DFT results

Formula	Symmetry	Case	Theory	Result
HfMnAu4	P4/mmm, tetragonal	at 16 GPa	MACE-MPA-0 (machine-learned potential)	cell volume per atom 16.5 Å³ per atom
Pb3ZnSTe2Se	Pm	+1.2% uniaxial strain along [001]	r²SCAN	theoretical electronic band gap 1.01 eV